Simulation summary

Al$_{4}$BaO$_{7}$ (C2/c, no. 15) by DFT (r2SCAN) → total magnetic moment per atom 0.00 Bohr magnetons per atom
NiTeO4 (P2/c) by r²SCAN+U → total magnetic moment per atom 0.00 Bohr magnetons per atom
orthorhombic NiHoO$_{3}$ by DFT (r2SCAN) (remark: 4f moments left out) → total magnetic moment per atom 0.20 Bohr magnetons per atom
Mn$_{4}$Dy$_{3}$CaSi$_{4}$ (P4mm, no. 99) by DFT (r2SCAN) (remark: 4f moments left out) → total magnetic moment per atom 0.00 Bohr magnetons per atom
tetragonal Nd₂InGa₂ (P4/mbm) by r²SCAN+rVV10 (remark: 4f moments left out) → total magnetic moment per atom 0.00 Bohr magnetons per atom
GaZr$_{4}$Ge$_{7}$ (I$\bar{4}$m2, no. 119) by DFT (r2SCAN) → total magnetic moment per atom 0.00 Bohr magnetons per atom
Zr$_{3}$SiN (Cmcm, no. 63) by DFT (r2SCAN) → total magnetic moment per atom 0.00 Bohr magnetons per atom
Bi$_{8}$Te$_{3}$ (R$\bar{3}$m, no. 166) by rev-vdW-DF2 → total magnetic moment per atom 0.00 Bohr magnetons per atom
Pr2O2Te (I4/mmm) by hybrid DFT (HSE06) (remark: 4f moments left out) → total magnetic moment per atom 0.00 Bohr magnetons per atom
Ruddlesden-Popper Fe$_{2}$La$_{2}$BaO$_{7}$ by DFT (r2SCAN) → total magnetic moment per atom 0.00 Bohr magnetons per atom
In$_{3}$AgAs$_{2}$S$_{2}$ (P$\bar{4}$m2, no. 115) by r²SCAN+rVV10 → total magnetic moment per atom 0.00 Bohr magnetons per atom
Zn3(AsO4)2 (P21/c) by hybrid DFT (HSE06) → total magnetic moment per atom 0.00 Bohr magnetons per atom
SnNa$_{6}$Br$_{8}$ (Fm$\bar{3}$m, no. 225) by hybrid DFT (HSE06) → total magnetic moment per atom 0.00 Bohr magnetons per atom
AlCo$_{4}$Fe (P3m1, no. 156) by DFT (r2SCAN) → total magnetic moment per atom 1.61 Bohr magnetons per atom
PbSb2Te4 (R-3m) by vdW-DF-cx → total magnetic moment per atom 0.00 Bohr magnetons per atom
PtCo$_{3}$O$_{6}$ (P2/m, no. 10) by DFT (r2SCAN) → total magnetic moment per atom 0.10 Bohr magnetons per atom
CdLiKTe$_{2}$ (I$\bar{4}$m2, no. 119) by r²SCAN+rVV10 → total magnetic moment per atom 0.00 Bohr magnetons per atom
Li4SrCa2Si2N6 (C2/m) by DFT (r2SCAN) → total magnetic moment per atom 0.00 Bohr magnetons per atom
MgHg3Te4 (P-43m) by HSEsol → total magnetic moment per atom 0.00 Bohr magnetons per atom
VLi$_{4}$O$_{4}$F (Cc, no. 9) by DFT (r2SCAN) → total magnetic moment per atom 0.00 Bohr magnetons per atom
Sc2TiGeN2 (P63/mmc) by DFT (r2SCAN) → total magnetic moment per atom 0.00 Bohr magnetons per atom
Ir$_{3}$Zr$_{2}$Hf (Cmcm, no. 63) by DFT (r2SCAN) → total magnetic moment per atom 0.00 Bohr magnetons per atom
Ir$_{2}$Sc$_{7}$S$_{2}$ (Imm2, no. 44) by DFT (r2SCAN) → total magnetic moment per atom 0.00 Bohr magnetons per atom
ordered ZnTe$_{0.125}$Se$_{0.875}$ (F$\bar{4}$3m, no. 216) by DFT (r2SCAN) → total magnetic moment per atom 0.00 Bohr magnetons per atom